Computed values

According to r2SCAN, the Au1 S1 Tl1 (012) surface (space group Pmma) has a surface energy per unit area of 0.3 J m-2.

At the HSE06 level, KV4O10F (space group Cmc21) (temperature: 300) shows a phonon thermal conductivity in the direction of highest conductivity at room temperature from HSE06 Boltzmann transport calculations of 1.62 W m⁻¹ K⁻¹, an average isotopically pure lattice thermal conductivity at room temperature (BTE, HSE06) of 1.32 W m⁻¹ K⁻¹, a τ_4ph⁻¹/τ_tot⁻¹ for heat-carrying phonons at room temperature (HSE06, Boltzmann equation) of 17.0 %, a phonon mean-free-path at a normalised accumulated thermal conductivity of 0.5 at room temperature (Peierls–Boltzmann equation, HSE06) of 2.2 nm, a phonon thermal conductivity along a at room temperature from the BTE with HSE06 force constants of 0.73 W m⁻¹ K⁻¹ and a lattice thermal conductivity along the b axis at room temperature from the Boltzmann transport equation with HSE06 of 1.62 W m⁻¹ K⁻¹.